RuW7 [Im-3m, No. 229]
functional: PBEsol
ρ_calc: 18.66 g/cm³
mean nearest-neighbour distance: 2.717 Å
lattice parameter a: 6.275 Å
avg. NN distance at the W site (8 neighbors): 2.717 Å

HfVN2 [P4/mmm, No. 123]
functional: PBEsol
ρ_calc: 10.56 g/cm³
mean nearest-neighbour distance: 2.163 Å
lattice parameter a: 3.059 Å
lattice parameter c: 4.325 Å
avg. NN distance at the V site (6 neighbors): 2.163 Å